DFT results

Within r2SCAN, In2AuSb in Amm2 (remark: doubtful: it includes the strain energy of another functional's geometry) is found to have a heat of formation of -0.1 eV per atom.
Within vdW-DF-cx, Na2Ge4O9 in Pca21 (remark: doubtful: it includes the strain energy of another functional's geometry) is found to have a heat of formation of -1.7 eV per atom.
Sn6Ge5Si5 in P3m1, no. 156 was studied in SOGGA, where its heat of formation equals 0.1 eV per atom.
Ni2CuSe4 in C2/m, no. 12 was studied in MACE-MPA-0 (machine-learned potential), where its heat of formation equals -0.2 eV per atom.